Computed values

We ran ωB97M-V/SMD//B3LYP-D4 with 12 explicit outer waters and a learned potential's vibrations on the aqueous conversion of [Cd(C3H2O4)(OH)(H2O)4]⁻ (octahedral, singlet, ligand bound by 1 carboxyl O) to [Cd(C3H2O4)(OH)(H2O)2]⁻ (trigonal bipyramidal, singlet, ligand bound by 2 carboxyl O) (balanced by liquid water; ligand, in any protonation state: malonate) (remark: not checked against measurements; unsure by about 10 kJ/mol) and found that its standard free energy change ΔG° at 25 °C is 19.0 kJ/mol.